Simulation summary

## Cr<sub>2</sub>Ta (Fd-3m)
LAK results
N(E) within ~0.4 eV of E<sub>F</sub>: 0.897 states/eV per atom

## CdZn2HgSTe3 (Amm2)
HSE results
theoretical band gap E<sub>g</sub>: 0.95 eV

## Al<sub>2</sub>Ta<sub>3</sub>C (P4<sub>1</sub>32), beryllium replacing aluminum (Be<sub>Al</sub>), sublattice concentration 1/8
r²SCAN results
substitution energy E<sub>sub</sub>: 0.52 eV

## BiIn<sub>2</sub>SbO<sub>8</sub> (Immm)
HSE results
theoretical band gap E<sub>g</sub>: 1.25 eV

## AgTl<sub>2</sub>Rb<sub>3</sub>O<sub>2</sub>S (P-4m2)
r²SCAN results
formation energy from the elements: -0.79 eV atom⁻¹

## Y<sub>2</sub>H<sub>2</sub>BrI<sub>3</sub> (P3m1), neutral iodine-site vacancy (V<sub>I</sub>) (site 1 of 3), pure-element reservoirs, 32-atom supercell
HSE06+D3(BJ) results
remark: doubtful: it includes the strain energy of another functional's geometry
E<sub>form</sub>: 3.94 eV

## PdCo (10-11) (R-3m), 9.1 Å slab
DFT-LDA results
magnetic moment per atom: 1.04 Bohr magnetons per atom

## CoNi3Pt4Se16 (P1)
r²SCAN+rVV10 results
volume: 19.5 Å3/atom

## AlAg<sub>4</sub>Au<sub>5</sub> (P4/mmm), mercury replacing aluminum (Hg<sub>Al</sub>), sublattice concentration 1/4
GGA-PBEsol results
substitution energy E<sub>sub</sub>: 1.40 eV

## lithium hydrogen selenide (Cc), neutral selenium self-interstitial (Se<sub>i</sub>), 72-atom simulation cell
PBEsol+D3(BJ) results
theoretical largest eigenvalue gap in the neighborhood of the Fermi level: 2.398 eV
theoretical ε(lowest unoccupied) − ε(highest occupied): 2.398 eV

## Mo5RuPtAl (Pmm2), Ag substituting for Pt, 1 in 4
MACE-MPA-0 (machine-learned potential) results
substitution energy E<sub>sub</sub>: 1.92 eV

## La<sub>2</sub>AsSe (001) (I4<sub>1</sub>/amd), 12.1 Å slab
HSE results
theoretical band gap E<sub>g</sub>: 0.00 eV

## HfNbPtS6 (P3m1), neutral Li interstitial, 36-atom cell, from the pure elements
mBEEF results
remark: doubtful: it includes the strain energy of another functional's geometry
E<sub>form</sub>: -1.90 eV

## BaAgSi (P63/mmc), (11-20) surface, 6.6 Å film
r²SCAN results
vacuum work function: 2.93 eV

## La<sub>2</sub>SbTe<sub>3</sub> (P4/nmm), phosphorus replacing tellurium (P<sub>Te</sub>) (site 1 of 3), x_P = 4.17%
DFT-LDA results
N(E) within ~0.4 eV of E<sub>F</sub>: 0.230 states/eV per atom

## TaHfC<sub>2</sub> (P4/nmm)
MACE-MPA-0 (machine-learned potential) results
volume: 11.8 Å3/atom

## CuAu-ordered CuInS2 (P-4m2), Pd substituting for In, 1 in 8
GGA-PBEsol results
remark: doubtful: the moment doesn't fit the electron count, so bands are partly filled on this k-mesh
net magnetic moment of the simulation cell (spin only): 0.697 μB
maximum spin magnetic moment on a single atom: 0.213 μB

## Y<sub>4</sub>N<sub>2</sub>S<sub>2</sub>Se (010) (C2/m), 7.6 Å slab
GGA-PBEsol results
surface energy γ: 1.19 J m⁻²

## Cr<sub>3</sub>V<sub>4</sub> (010) (Cm), 4.3 Å slab
r²SCAN results
vacuum work function: 3.82 eV

## B<sub>2</sub>CS (110) (I-42d), 7.3 Å slab
HSE results
theoretical band gap E<sub>g</sub>: 1.45 eV

## MgZrPdCu (F-43m), (110) surface, 13.6 Å film
r²SCAN+SOC results
vacuum work function: 3.78 eV

## Al<sub>5</sub>Ga<sub>5</sub>CdO<sub>16</sub> (Cm)
HSE results
theoretical largest eigenvalue gap in the neighborhood of the Fermi level: 4.321 eV
theoretical ε(lowest unoccupied) − ε(highest occupied): 4.321 eV

## SnVW<sub>2</sub>S<sub>8</sub> (Cm), tantalum replacing tungsten (Ta<sub>W</sub>) (site 1 of 2), sublattice concentration 1/4
DFT-LDA results
remark: doubtful: it includes the strain energy of another functional's geometry
substitution energy E<sub>sub</sub>: -0.78 eV

## ordered MoSe<sub>0.5</sub>Te<sub>1.5</sub> (P2/m), atomically thin sheet, layer count 2
HSE results
conduction-band effective mass: 0.61 m₀